First-principles data

1. AgS2O6F2 (P2_1/c): r2SCAN and HSE06 ε_s 5.5
2. AlLaSrO4 (I4mm): r²SCAN Fröhlich α (electrons) 2.38, conduction-band polaron binding energy 166 meV, m*_pol (electron) 1.1 m_e, mean polar LO phonon energy 67 meV
3. ZrCu2TeSe2 (C2/m): r²SCAN ε_s 15.8
4. PtCuF6 (P-1): r²SCAN phonon free energy F_ph(50 K) 55 meV per atom, phonon free energy F_ph(100 K) 53 meV per atom, phonon free energy F_ph(200 K) 41 meV per atom, phonon free energy F_ph(298 K) 21 meV per atom, phonon free energy F_ph(600 K) -80 meV per atom, phonon free energy F_ph(1000 K) -270 meV per atom
5. L12 Mn3Ge (Pm-3m): r²SCAN average linear thermal expansion coefficient at 300 K 19.9 ppm/K, full-QHA average linear expansion coefficient α at 300 K 22.0 ppm/K, electronic thermal expansion coefficient α_el 0.6 ppm/K, thermodynamic Gruneisen parameter (300 K) 1.66, thermal pressure coefficient at 300 K 4.7 MPa/K, relative volume increase due to zero-point motion 0.81 % of volume
6. ZnTi2C MAX phase: r²SCAN single-axis rms displacement u_rms (Ti, 298 K) 0.063 Å, single-axis rms displacement u_rms (Zn, 298 K) 0.136 Å, single-axis rms displacement u_rms (C, 298 K) 0.067 Å
7. GaSr2GeN (P2_1/m): HSE06 + spin-orbit coupling relaxation-time-normalized conductivity at 300 K (undoped, third-highest principal value) 3.9e-05 ×10¹⁸ per Ω m s, relaxation-time-normalized conductivity at 600 K (undoped, third-highest principal value) 0.014 ×10¹⁸ per Ω m s, relaxation-time-normalized conductivity at 900 K (undoped, third-highest principal value) 0.12 ×10¹⁸ per Ω m s
8. GaSe2 (P1): HSE06 + spin-orbit coupling 900 K thermoelectric power (TEP) without doping -634 uV/K
9. PdCaTe (P6_3/mmc): HSE06 + spin-orbit coupling intrinsic conductivity normalised by the relaxation time τ at 300 K 0.036 ×10¹⁸ per Ω m s, intrinsic conductivity normalised by the relaxation time τ at 600 K 0.37 ×10¹⁸ per Ω m s, intrinsic conductivity normalised by the relaxation time τ at 900 K 1.2 ×10¹⁸ per Ω m s
10. Sr2Bi2O2S3 (C2/m): r²SCAN highest LO frequency of the IR-active modes 599 1/cm
11. MoInMgO4 (Imma), Mg 2p level, reference: magnesium, in space group 194: r²SCAN VBM-referenced binding energy (BE) 50.36 eV, core-level shift 0.86 eV, initial-state shift -1.23 eV, final-state contribution to the core-level shift 2.09 eV
12. Ca2Nb2O7 (P21), electrons: HSE06 + spin-orbit coupling Seebeck coefficient (1e+18 cm⁻³ doping, 600 K) -668 uV/K, Seebeck coefficient (1e+19 cm⁻³ doping, 600 K) -470 uV/K, Seebeck coefficient (1e+20 cm⁻³ doping, 600 K) -277 uV/K, Seebeck coefficient (1e+21 cm⁻³ doping, 600 K) -121 uV/K